DFT results

According to DD-RSH-CAM, Ba3Sn2O7 (space group Cmmm, no. 65) (+2% biaxial strain in the (001) plane) has a calculated bandgap of 4.63 eV. According to DFT-HSE06, KRbZnSnTe4 (space group I222, no. 23) (remark: doubtful: it includes the strain energy of another functional's geometry) has a mixing energy relative to Rb2ZnSnTe4 and K2ZnSnTe4 in the I-42m structure of 1.990 meV per atom. According to r²SCAN+D4+SOC, Ca2CuAuGa (space group Cm) has a mean density of states in a window of roughly ±0.4 eV centred on E_F of 0.462 states/eV per atom and a mixing energy relative to Ca2Cu2Ga and Ca2Au2Ga in the Immm structure of -24.25 meV per atom. According to DFT-PBEsol, Hf4ZnGa (space group I422, no. 97) has a bulk modulus B_0 of 121 GPa. According to HSE12s, TaW2Ti (space group Pm, no. 6) has a mean density of states in a window of roughly ±0.2 eV centred on E_F of 0.741 states/eV per atom and a Fermi-surface average of v_F of 4.731 10⁵ m/s. At the DFT-HSE06 level, VWRhAg (space group Pmmm, no. 47) shows a lowest zone-center optical phonon frequency (negative if imaginary) of 80.41 cm-1. At the DFT-r2SCAN level, cristobalite-type PNO (space group I2_12_12_1, no. 24) (+1.6% uniaxial strain along [100]) shows an a of 4.517 Å, a b of 4.799 Å, a lattice constant c of 6.979 Å, a crystal density of 2.678 g/cm³, a mean nearest-neighbour distance of 1.574 Å and a shortest bond length from P to its first coordination sphere of 1.563 Å. According to DFT-PBEsol, Cd4HgS4Te (space group Imm2, no. 44) (-1% biaxial strain in the (001) plane) has an atomic volume of 26.4 A^3/atom.